Simulation summary

strained cells' stresses (r²SCAN+rVV10) gives monoclinic NaAgIn2Se4 [P2/c] a longitudinal (P-wave) modulus fed into AMSET of 95 GPa. strained cells' stresses (r²SCAN) gives Ag2PtO3 [Cm] (temperature: 900, bands: hse06, carriers: electrons, doping: 19) a longitudinal (P-wave) modulus fed into AMSET of 163 GPa.